At the DFT (r2SCAN) level, a Zn atom (bonded to 4 O at 1.89 to 2.09 Å) in a-InGaZnO4 model prepared by cooling at 270 K/ps (pristine, quenched model 1) (remark: such values missed their lab check; a learned potential made the glass) shows a ⁶⁷Zn NMR quadrupolar coupling parameter C_Q of -26.5 MHz and a quadrupole asymmetry parameter η of 0.66.